Simulation summary

trigonal HfNb2CN2 (space group P3m1, no. 156), (0001) biaxial strain, ε = +3% by SevenNet-0 (machine-learned potential) -> average volume per atom 11.7 Å^3/atom
monoclinic Ni2GeSi (space group P21/m, no. 11) by PBEsol -> average volume per atom 12.5 Å^3/atom